First-principles data

Within PBE0-D3(BJ)//ωB97X-D3(BJ), the gas-phase reaction BBr3 + CH3CH2OH → BBr2OCH2CH3 + HBr (remark: the same calculation in ωB97M-V missed its lab check on activation energies) is found to have an activation enthalpy at 298 K (from separated reactants, singlet path) of -3.2 kJ/mol.
Within PW6B95-D3(BJ)//ωB97X-D3(BJ), the gas-phase abstraction Ti(CH3CH(CH3)O)4 + H → Ti(CH3CH(CH2)O)(CH3CH(CH3)O)3 + H2 (remark: the same calculation in ωB97M-V missed its lab check on activation energies) is found to have an activation enthalpy at 298 K (from separated reactants, doublet path) of 30.1 kJ/mol.
the gas-phase reaction WOCl4 + CH3CH2OH → WO(CH3CH2O)Cl3 + HCl was studied in CCSD(T)//ωB97X-D3(BJ) (remark: the same calculation in ωB97M-V missed its lab check on activation energies; its basis overbinds saddles with such heavy atoms, so the barrier is probably too low), where its activation enthalpy at 298 K (from separated reactants, singlet path) equals -14.1 kJ/mol.
Within CCSD(T)//ωB97X-D3(BJ), the gas-phase protolysis B(CH3)(OH)2 + H2O → B(OH)3 + CH4 (remark: the same calculation in ωB97M-V missed its lab check on activation energies) is found to have an activation enthalpy at 298 K (from separated reactants, singlet path) of 155.4 kJ/mol.
Within PBE0-D3(BJ)//ωB97X-D3(BJ), the gas-phase oxidative addition Rh(hfac)(CO)2 + CH3CH2I → Rh(C2H5)(hfac)I(CO)2 (hfac: hexafluoroacetylacetonate) (remark: the same calculation in ωB97M-V missed its lab check on activation energies; backside and radical paths weren't searched) is found to have an activation enthalpy at 298 K (from separated reactants, singlet path) of 127.7 kJ/mol.
Within PW6B95-D3(BJ)//ωB97X-D3(BJ), the gas-phase reaction Mo(cyclo[CH2CHCHCHCHCHCH])(CO)2 + Si(OH)2(OSiH3)2 → MoH(cyclo[CH2CHCHCHCHCHCH])(OSi(OH)(OSiH3)2)(CO)2 (second reactant: a molecular model of a geminal silanol; surface modeled: silica) (remark: not checked against measurements) is found to have an activation enthalpy at 298 K (from separated reactants, singlet path) of -9.8 kJ/mol.
Within CCSD(T)//ωB97X-D3(BJ), the vapor-phase conversion of ScCl3 and GeH3 into ScCl2 and GeH3Cl by an abstraction mechanism (remark: the same calculation in ωB97M-V missed its lab check on activation energies; the saddle lies below the separated products; its basis overbinds saddles with such heavy atoms, so the barrier is probably too low) is found to have an activation enthalpy at 298 K (from separated reactants, doublet path) of 18.0 kJ/mol.
Within PBE0-D3(BJ)//ωB97X-D3(BJ), gas-phase silyl group transfer between HfCl4 and Si2Cl6 producing Hf(SiCl3)Cl3 and SiCl4 (remark: not checked against measurements) is found to have an activation enthalpy at 298 K (from separated reactants, singlet path) of 173.2 kJ/mol.
the vapor-phase addition of N2H4 to the molybdenum complex Mo((CH3)3CN)2(N(CH3)2)2 to form Mo((CH3)3CNH)((CH3)3CN)(N(CH3)2)2(NH2NH) was studied in ωB97M-V//ωB97X-D3(BJ) (remark: not checked against measurements), where its activation enthalpy at 298 K (from separated reactants, singlet path) equals 98.4 kJ/mol.
Within r²SCAN-D4//ωB97X-D3(BJ), the gas-phase protolysis WCl4F2 + HF → WCl3F3 + HCl (remark: the same calculation in ωB97M-V missed its lab check on activation energies) is found to have an activation enthalpy at 298 K (from separated reactants, singlet path) of 50.2 kJ/mol.
the gas-phase ligand exchange TaI5 + GeH4 → TaHI4 + GeH3I was studied in PW6B95-D3(BJ)//ωB97X-D3(BJ) (remark: not checked against measurements), where its activation enthalpy at 298 K (from separated reactants, singlet path) equals 62.3 kJ/mol.
Within ωB97M-V//ωB97X-D3(BJ), the gas-phase protolysis Hf(N(CH3)2)4 + CH3CH(CH3)OH → Hf(CH3CH(CH3)O)(N(CH3)2)3 + HN(CH3)2 (remark: this method missed its lab check on activation energies) is found to have an activation enthalpy at 298 K (from separated reactants, singlet path) of -50.4 kJ/mol.
the gas-phase reaction Ir(acac)(CO)2 + CH3SH → Ir(CH3S)(CO)2 + acacH (Hacac: acetylacetone (enol), acac: acetylacetonate) was studied in PW6B95-D3(BJ)//ωB97X-D3(BJ) (remark: the same calculation in ωB97M-V missed its lab check on activation energies; the saddle lies below the separated products; part of the path wasn't followed, so the barrier may be higher), where its activation enthalpy at 298 K (from separated reactants, singlet path) equals 28.7 kJ/mol.
Within ωB97M-V//ωB97X-D3(BJ), the gas-phase abstraction Sc(Me-amd)Cp2 + H → Sc(CH3NC(CH3)NCH2)Cp2 + H2 (Me-amd: N,N'-dimethylacetamidinate) (remark: this method missed its lab check on activation energies) is found to have an activation enthalpy at 298 K (from separated reactants, doublet path) of 8.1 kJ/mol.
the vapor-phase reaction of the amidinate Ir(Me-amd)(CO)2 with SiH2Cl2 yielding IrH(Me-amd)(SiHCl2)(CO)2 (Me-amd: N,N'-dimethylacetamidinate) was studied in r²SCAN-D4//ωB97X-D3(BJ) (remark: the same calculation in ωB97M-V missed its lab check on activation energies), where its activation enthalpy at 298 K (from separated reactants, singlet path) equals 18.3 kJ/mol.
the gas-phase abstraction Rh(Me-amd)(CO)2 + F → Rh(CH3NC(CH3)NCH2)(CO)2 + HF (Me-amd: N,N'-dimethylacetamidinate) was studied in PBE0-D3(BJ)//ωB97X-D3(BJ) (remark: the same calculation in ωB97M-V missed its lab check on activation energies; a lower saddle may exist), where its activation enthalpy at 298 K (from separated reactants, doublet path) equals -130.0 kJ/mol.